At the the Boltzmann equation for a metal (on r2SCAN's electron-phonon coupling, with PBEsol's spin-orbit correction) level, TaMo2 (P-3m1) (spin-orbit: if heavy) shows an intrinsic (phonon-limited) resistivity ρ$_{e}$-ph at T = 300 K (r²SCAN plus SOC correction, if any) of 5.16 uOhm cm, a lowest principal value of ρ$_{e}$-ph at 300 K from r2SCAN with any correction for spin-orbit interaction of 4.70 uOhm cm, a ρ$_{max}$/ρ$_{min}$ over directions (r2SCAN, SOC-corrected where applicable) of 1.15, an electronic mean free path ℓ at T = 300 K from r²SCAN, with any spin–orbit coupling correction included of 17.3 nm, a r2SCAN Drude scattering time τ of electrons at 300 K, including any SOC correction of 18.4 fs and a square-wire resistivity ρ (w = 8 nm, T = 300 K) of 11.7 uOhm cm.
At the the Boltzmann equation for a metal (on r2SCAN's electron-phonon coupling, with PBEsol's spin-orbit correction) level, Au$_{6}$Pd$_{5}$Sb (P4/mmm, tetragonal) (spin-orbit: if heavy) shows an intrinsic (phonon-limited) resistivity ρ$_{e}$-ph at T = 300 K (r²SCAN plus SOC correction, if any) of 14.60 uOhm cm, a lowest principal value of ρ$_{e}$-ph at 300 K from r2SCAN with any correction for spin-orbit interaction of 14.37 uOhm cm, a ρ$_{max}$/ρ$_{min}$ over directions (r2SCAN, SOC-corrected where applicable) of 1.02, an electronic mean free path ℓ at T = 300 K from r²SCAN, with any spin–orbit coupling correction included of 12.5 nm, a r2SCAN Drude scattering time τ of electrons at 300 K, including any SOC correction of 15.0 fs and a r2SCAN resistivity of a square wire of width 8 nm at 300 K, including any spin-orbit correction of 29.9 uOhm cm.
According to the Boltzmann equation for a metal (on r2SCAN's electron-phonon coupling, with PBEsol's spin-orbit correction), B$_{3}$Hf$_{3}$N (R$\bar{3}$m, rhombohedral) (spin-orbit: if heavy) has an intrinsic (phonon-limited) resistivity ρ$_{e}$-ph at T = 300 K (r²SCAN plus SOC correction, if any) of 23.08 uOhm cm, a lowest principal value of ρ$_{e}$-ph at 300 K from r2SCAN with any correction for spin-orbit interaction of 21.11 uOhm cm, a ρ$_{max}$/ρ$_{min}$ over directions (r2SCAN, SOC-corrected where applicable) of 1.34, an electronic mean free path ℓ at T = 300 K from r²SCAN, with any spin–orbit coupling correction included of 11.1 nm, a Drude scattering time τ at 300 K of 16.7 fs and a r2SCAN resistivity of a square wire of width 8 nm at 300 K, including any spin-orbit correction of 46.3 uOhm cm.
According to the Boltzmann equation for a metal (on r2SCAN's electron-phonon coupling, with PBEsol's spin-orbit correction), Mg$_{5}$Pd$_{5}$Sb (P3m1, trigonal) (spin-orbit: if heavy) has an intrinsic (phonon-limited) resistivity ρ$_{e}$-ph at T = 300 K (r²SCAN plus SOC correction, if any) of 10.19 uOhm cm, a lowest principal value of ρ$_{e}$-ph at 300 K from r2SCAN with any correction for spin-orbit interaction of 9.30 uOhm cm, a ρ$_{max}$/ρ$_{min}$ over directions (r2SCAN, SOC-corrected where applicable) of 1.36, an electronic mean free path ℓ at T = 300 K from r²SCAN, with any spin–orbit coupling correction included of 19.7 nm, a Drude scattering time τ at 300 K of 21.8 fs and a r2SCAN resistivity of a square wire of width 8 nm at 300 K, including any spin-orbit correction of 23.8 uOhm cm.